Simulation summary

Compound & Symmetry & System & Functional & Remark & Result \\
\hline
rutile-type RuO$_2$ & - & - & PW91 & - & density of states within about 0.2 eV of the Fermi level 0.586 states/eV per atom \\
PtCuAl2 & P2/m & +3% biaxial strain in the (001) plane & DFT-PBEsol & - & density of states within about 0.2 eV of the Fermi level 0.345 states/eV per atom; mean Fermi velocity 7.125 10⁵ m/s; energy relative to the unstrained cell 20.30 meV/atom; mean in-plane stress, positive in tension 7.407 GPa \\
TaWCo6 & P4/mmm & - & DFT-PBE & - & density of states within about 0.2 eV of the Fermi level 0.948 states/eV per atom \\
Pd$_3$Sc & Pm$\bar{3}$m & cell parameters taken from LaPd$_3$ & DFT-PBE & doubtful & density of states within about 0.2 eV of the Fermi level 0.622 states/eV per atom \\
HfWSSe$_3$ & P3m1 & - & rev-vdW-DF2 & - & density of states within about 0.2 eV of the Fermi level 0.225 states/eV per atom \\
VScBr$_6$ & P$\bar{3}$1m & - & optB88-vdW & - & density of states within about 0.2 eV of the Fermi level 0.738 states/eV per atom; spin polarisation near the Fermi level 100 %; largest spin moment on one atom 1.901 μB \\
ScZrRu3Ni3 & P-4m2 & +1.6% uniaxial strain along [110] & optB88-vdW & - & density of states within about 0.2 eV of the Fermi level 0.986 states/eV per atom \\
VZr$_2$HfN$_4$ & P4mm & - & BLYP & - & density of states within about 0.2 eV of the Fermi level 0.494 states/eV per atom; spin polarisation near the Fermi level 30.45 %; largest spin moment on one atom 1.356 μB \\
Cr$_2$NbSi$_6$ & C222 & (001) biaxial strain, ε = +2% & DFT-PBE & - & density of states within about 0.2 eV of the Fermi level 0.430 states/eV per atom; energy relative to the unstrained cell 11.43 meV/atom; mean in-plane stress, positive in tension 6.952 GPa \\
Hf3Nb2CN4 & R-3m & +1.8% shear strain between [1-100] and [0001] & DFT-PBEsol & - & density of states within about 0.2 eV of the Fermi level 0.341 states/eV per atom; energy relative to the unstrained cell 2.462 meV/atom; shear stress 3.917 GPa \\
VMoN$_2$ & P$\bar{6}$m2 & cell parameters taken from MoNbN$_2$ & rSCAN & - & density of states within about 0.2 eV of the Fermi level 0.519 states/eV per atom; mean Fermi velocity 3.061 10⁵ m/s \\
Nb$_4$TaCN$_4$ & Amm2 & 4 GPa & DFT-PBE & - & density of states within about 0.2 eV of the Fermi level 0.328 states/eV per atom \\
TaFeSe$_4$ & P$\bar{6}$m2 & cell parameters taken from FeTaS$_4$ & rev-vdW-DF2 & - & density of states within about 0.2 eV of the Fermi level 0.689 states/eV per atom; spin polarisation near the Fermi level -8.32 %; largest spin moment on one atom 1.572 μB \\
Ti$_2$RuBiO$_6$ & R3 & - & DFT-PBE & - & density of states within about 0.2 eV of the Fermi level 0.358 states/eV per atom \\
Cd$_2$Sc & Fd$\bar{3}$m & cell parameters taken from ScAl$_2$ & RPBE & - & density of states within about 0.2 eV of the Fermi level 1.067 states/eV per atom \\
PdNiSi2 & P21 & -2.25% uniaxial strain along [001], other dimensions held & TPSS & - & density of states within about 0.2 eV of the Fermi level 0.298 states/eV per atom \\
TaFeS$_4$ & P$\bar{6}$m2 & 0.5 GPa & rev-vdW-DF2 & - & density of states within about 0.2 eV of the Fermi level 0.654 states/eV per atom; spin polarisation near the Fermi level -15.09 %; largest spin moment on one atom 1.451 μB \\
Ni$_2$PdPt$_3$Fe$_2$ & Pmm2 & uniaxial strain ∥ [001]: -2.4% & DFT-PBE & - & density of states within about 0.2 eV of the Fermi level 0.860 states/eV per atom; spin polarisation near the Fermi level -51.30 %; largest spin moment on one atom 3.154 μB \\
Co$_7$Mn & Cmm2 & uniaxial strain ∥ [100]: +2% & DFT-r2SCAN & - & density of states within about 0.2 eV of the Fermi level 0.984 states/eV per atom; spin polarisation near the Fermi level -72.18 %; largest spin moment on one atom 3.380 μB \\
ZrVSSe$_3$ & P3m1 & - & rev-vdW-DF2 & - & density of states within about 0.2 eV of the Fermi level 0.447 states/eV per atom; spin polarisation near the Fermi level 65.61 %; largest spin moment on one atom 1.197 μB \\
Fe$_2$PI & P$\bar{6}$m2 & - & PW91 & - & density of states within about 0.2 eV of the Fermi level 1.123 states/eV per atom; mean Fermi velocity 2.309 10⁵ m/s; spin polarisation near the Fermi level -35.56 %; largest spin moment on one atom 2.288 μB \\
Ni$_2$Pt$_2$CoSi$_4$ & P3m1 & uniaxial strain ∥ [0001]: +0.5% & DFT-r2SCAN & - & density of states within about 0.2 eV of the Fermi level 0.456 states/eV per atom \\
RuMgP$_2$ & R3m & - & PW91 & - & density of states within about 0.2 eV of the Fermi level 0.875 states/eV per atom; mean Fermi velocity 3.337 10⁵ m/s \\
Ni$_5$Fe$_2$Mn$_3$ & P4/mmm & (001) biaxial strain, ε = +1.5% & DFT-PBEsol & - & density of states within about 0.2 eV of the Fermi level 0.883 states/eV per atom; spin polarisation near the Fermi level -56.67 %; largest spin moment on one atom 3.532 μB \\